crystal	case	functional	remark	stable charge q for EV ≤ EF ≤ EC of Si [e]
Si dangling bond (backed by three O) with added Cl near the interface of SiO2 on Si(110)	z = 4.3 Å into amorphous SiO2, with z = 0 at interface 2	HSE06 hybrid DFT	one site in one model; shallow levels aren't counted; a lower structure may be missing	0.00